Simulation summary

compound	space group	theory	remark	result
Hf4Fe2In3Sn2	P2/m	r2SCAN	-	mean Bader basin volume V_Bader of Hf 15.8 Å3; mean Bader basin volume V_Bader of Fe 16.5 Å3; mean Bader basin volume V_Bader of In 24.2 Å3; mean Bader basin volume V_Bader of Sn 26.3 Å3
Sc3FeGe3	C2/m	r2SCAN	-	stiffness coefficient c46 3.0 GPa
Mg14CoBi	P-6m2	r2SCAN	metallic, and in good metals electrons carry most of the heat	Pugh's ratio B/G 2.00; longitudinal elastic wave velocity (vl) 4.94 km/s; shear sound velocity 2.71 km/s; Debye velocity 3.02 km/s; Debye temperature θD 321 K; theoretical minimum κL 0.74 W/m·K
Cs2Sr2IrO6	C2/m	r2SCAN	-	heat of formation -1.87 eV per atom
Hf2GaAl6	C2/m	r2SCAN	-	mean Bader basin volume V_Bader of Hf 16.6 Å3; mean Bader basin volume V_Bader of Ga 19.4 Å3; mean Bader basin volume V_Bader of Al 17.0 Å3
Ni6SiTe2	I4mm	r2SCAN	-	main component Vzz of the EFG tensor at Si -1.01 ×10²¹ V/m²; quadrupole asymmetry parameter for silicon 0.00
RuIrCu	P4/nmm	r2SCAN	-	ε″ (interband, 0.5 eV) 129; ε″ (interband, 0.75 eV) 88; ε″ (interband, 1 eV) 66; ε″ (interband, 1.25 eV) 63; ε″ (interband, 1.5 eV) 55; ε″ (interband, 2 eV) 40
Sr4NiO6	R-3c	r²SCAN+U	-	mean Bader basin volume V_Bader of Sr 16.4 Å3; mean Bader basin volume V_Bader of Ni 7.1 Å3; mean Bader basin volume V_Bader of O 14.0 Å3
BaCa2(AsO4)2	R-3	r²SCAN+SOC	-	magnitude of the valence-band spin splitting 0.00 meV; valence-band spin-splitting coefficient α 0.00 eV Å; conduction-band spin splitting 0.00 meV; conduction band spin splitting parameter αc 0.00 eV Å
La5Bi4As	I4/mmm	r²SCAN+rVV10	-	ε″ (interband, 3 eV) 11; ε″ (interband, 5 eV) 10
PbCd3(CO3)4	R32	r2SCAN	-	electron DOS effective mass 4.2 m_0; effective conduction band density of states (300 K) 2.1e+20 per cm³; energy separation between the two lowest conduction bands 0.76 eV; hole eff. mass 2.2 m_0; density of states effective mass of holes 2.3 m_0; effective valence band density of states (300 K) 8.5e+19 per cm³
Hf2NiPdSn2	Pm	r2SCAN	-	b-axis hole effective mass 0.57 m_0; effective mass of holes at 3° to the a-axis 0.81 m_0; effective mass of holes at 3° to the ab-plane normal 3.2 m_0
CaAgGa	C2/m	r2SCAN	-	volume-normalized absorption cross section of a small nanosphere in water (400–700 nm) 22 μm²/μm³; volume-normalized absorption cross section of a small nanosphere in water (700–1350 nm) 5.1 μm²/μm³
Ba4CaMo3O12	Immm	r²SCAN+U	-	mean Bader basin volume V_Bader of Ba 22.0 Å3; mean Bader basin volume V_Bader of Ca 10.4 Å3; mean Bader basin volume V_Bader of Mo 9.7 Å3; mean Bader basin volume V_Bader of O 13.0 Å3
Mg2Cu3Al	P6_3/mmc	r2SCAN	metallic, and in good metals electrons carry most of the heat	Pugh's ratio B/G 1.62; longitudinal elastic wave velocity (vl) 5.98 km/s; shear sound velocity 3.48 km/s; Debye velocity 3.86 km/s; Debye temperature θD 470 K; theoretical minimum κL 1.2 W/m·K
La2Ir3Ge	R-3m	r2SCAN	-	mean Bader basin volume V_Bader of La 18.9 Å3; mean Bader basin volume V_Bader of Ir 20.6 Å3; mean Bader basin volume V_Bader of Ge 15.1 Å3
Sc3IrAg	Cmcm	r2SCAN	-	intraband plasma frequency 3.28 eV; root mean square (RMS) electron velocity on the Fermi surface 3.75 ×10⁵ m/s; figure of merit ρ0λ 18.1 ×10⁻¹⁶ Ω m²; smallest intraband plasma frequency 2.24 eV; largest intraband plasma frequency 3.76 eV; ρλ along the most favorable axis 14.2 ×10⁻¹⁶ Ω m²
CeIBrF	R3m	r²SCAN+rVV10	-	heat of formation -2.78 eV per atom
Li2FeAlO4	Pc	r²SCAN+U	-	atomic volume 10.6 Å³ per atom
BaMg3In2	C2/m	r2SCAN	-	compression modulus 35 GPa
NiPtO4	I4_1md	r²SCAN+U	-	ε″ (interband, 3 eV) 5.3; ε″ (interband, 5 eV) 7.6
BaMg2Pd2Ga2	R-3m	r2SCAN	-	wavelength of the dip in reflectivity 420 nm; reflectivity at the dip 33 %
Sr5CaAu6	Immm	r2SCAN	-	number of electrons in occupied 5d states per Au atom 9.9; centre of gravity of the occupied Au 5d states with respect to the Fermi energy -4.64 eV
Sr2Ga3	Fdd2	r2SCAN	-	product of resistivity and electron mean free path along the least favourable axis 39.0 ×10⁻¹⁶ Ω m²